DFT results

Crystal & Case & Functional & Remark & Result \\
\hline
bare TiN(100) & inhibitor layer of 1,3-diisopropylimidazol-2-ylidene (bound by IiPr → C9H15N2* + ½ H2), 1.78 nm² cell, 0.6 molecules per nm² & r2SCAN+rVV10 & its electronic state is in doubt & surface coverage θ from the molecules' van der Waals radii 0.30; maximum pinhole diameter 8.3 angstrom; ⟨z$_{top}$⟩ of the adsorbed molecules relative to the surface 5.3 angstrom \\
a-HfO$_2$ with an OH site density of 6.7 sites/nm² & reaction C8H11O2Si* + H2O → C8H12O3Si + H* at a full inhibitor layer of trimethoxy(phenyl)silane (bound by SiPh(OMe)3 + H* → SiC8H11O2* + CH4O; 2.5 per nm²), lateral cell area 1.19 nm², under 10 Pa of gas & transition-state theory on ωB97M-V//r2SCAN+rVV10 & r2SCAN+rVV10 missed its lab check on layers' densities and losses; a higher saddle may lie on the way; one patch of a glass that a learned potential made; the loss may only thin the layer; with estimated vibrations & base-10 logarithm of the per-site net rate in s⁻¹ at 150 °C, assuming no competing reactions -9.5; base-10 logarithm of the per-site net rate in s⁻¹ at 250 °C, assuming no competing reactions -7.1; base-10 logarithm of the per-site net rate in s⁻¹ at 350 °C, assuming no competing reactions -5.4; base-10 logarithm of the per-site net rate in s⁻¹ at 450 °C, assuming no competing reactions -4.1 \\
a-SiO$_2$ with an OH site density of 4.1 sites/nm² & reaction O-H* + Ru(EtCp)2 → O-Ru(EtCp)* + EtCpH (Ru(EtCp)2 = bis(ethylcyclopentadienyl)ruthenium) at a full inhibitor layer of 1,3-dimethylimidazol-2-ylidene (bound by IMe + H* → C5H9N2*; 0.7 per nm²), lateral cell area 1.45 nm², under 10 Pa of gas & transition-state theory on r2SCAN+rVV10 & not checked against measurements; one patch of a glass that a learned potential made; the slab has a lower form; with estimated vibrations & log10 of the desorption rate constant of the gaseous product in s⁻¹ at 250 °C 3.5 \\
OH/H$_2$O-terminated GaN(0001), with OH on 3/4 and H$_2$O on 1/4 of the topmost Ga atoms & Mo(CO)6 adsorbed, 1.05 nm² periodic slab model & r2SCAN+rVV10 & not checked against measurements; the polar slab has an unscreened field; the slab has a lower form & E$_{ads}$ of the molecule (negative = bound) -0.44 eV \\